When Ar interstitial migration in tetragonal TiAlN2 in I4_1/amd (at rest Ar takes a site of N and pushes that atom out, at the highest saddle for diffusion within the (001) plane, Ar next to 2 Al and 4 N and 2 Ti, host Al/N displaced off the lattice sites) is calculated with DFT (r2SCAN), the closest Ar-Al contact is 2.02 Å, the closest Ar-N contact is 2.15 Å, the closest Ar-Ti contact is 2.23 Å, the distance from Ar to the nearest ideal Al lattice site (vacant) is 1.20 Å, the distance from Ar to the nearest N vacancy is 1.4 Å and the Ar hop length is 1.30 Å.